Simulation summary

Compound & Symmetry & Case & Method & N(E) within ~0.4 eV of EF [states/eV per atom] \\
\hline
WC-type NbN & P-6m2 & As substituting for Nb, 1 in 18 & rev-vdW-DF2 & 0.143 \\